Calculated properties

According to PBEsol, ordered ScZn0.5Cd0.5 in Fm-3m has a V/N of 20 Å^3/atom. According to PBEsol, IrRh3 in Pm-3m has a V/N of 14 Å^3/atom. At the PBEsol level, gamma-Mg2SiO4 (+2.4% uniaxial strain along [001], other dimensions held) (remark: doubtful) shows a directional harmonic mean hole mass ⟨1/mh*⟩⁻¹ of 4.817 m0. According to PET-OMat-S (machine-learned potential), TaTi2C2N in P-3m1 has a ΔEf of -1.1 eV per atom. According to GW (G₀W₀@PBE), MgO in Fm-3m (+1.6% uniaxial strain along [001]) has a computed lowest direct band-gap energy E_dir of 7.078 eV. Experiment gives unstrained MgO (cubic, Fm-3m) a band gap of 7.5 eV. According to PET-OMAD-S (machine-learned potential), B2 LuZn (remark: without LO-TO splitting) has a highest Γ-point phonon frequency of 144 cm-1. At the PBEsol level, Cs2PtC2 in P-3m1 shows a softest optical mode frequency at q = 0 (negative if unstable) of 26.61 cm-1, an average lattice thermal conductivity at 300 K of 6.471 W/m·K, a lattice thermal conductivity perpendicular to the c axis at 300 K of 1.144 W/m·K, a c-axis component of the lattice thermal conductivity tensor at 300 K of 17.12 W/m·K and an isotropic average of the lattice thermal conductivity tensor at 300 K in the absence of isotopic disorder of 6.521 W/m·K. At the r2SCAN level, VZr2CN2 in P3m1 (on the lattice of HfZr2CN2) shows an average DOS within approximately ±0.2 eV of the Fermi level of 0.459 states/eV per atom.